* interstitial O in amorphous In-Ga oxide (In:Ga = 1:5), at a site where it rests at charge 0 as a peroxide ion, with O bonded to Ga at 1.91 Å, Ga at 2.04 Å, and O bonded to Ga at 2.08 Å, Ga at 2.21 Å, Fermi level at the conduction band minimum, against ½O2: HISS (remark: a learned potential made the glass; not checked against measurements, and a related check on crystals missed; a single hole may be bound too weakly; one site in one model; includes a lasting rearrangement of the glass) formation energy in charge state -1 -0.60 eV
* the reaction Ir(CH2CHCH2)(CO)3* → Ir(CH2CHCH2)(CO)2* + CO* on Ir(111): rev-vdW-DF2 (remark: this method missed its lab check; it probably has a faster way to split) transition-state level on the energy profile, with the gas-phase reactant as zero -3.84 eV
* gas-phase dissociative ionization e⁻ + Co(CO)(NO)(SMe2) → Co(CO)(SMe2) + NO⁺ + 2 e⁻: r²SCAN-D4//ωB97X-D3(BJ) (remark: not checked against measurements) thermochemical threshold at 0 K 12.09 eV
* Al(CH3) on Ni(111): rev-vdW-DF2 (remark: this method missed its lab check) formation energy, ΔE_form, using solid Al, CH4 gas and H2 gas as references -0.95 eV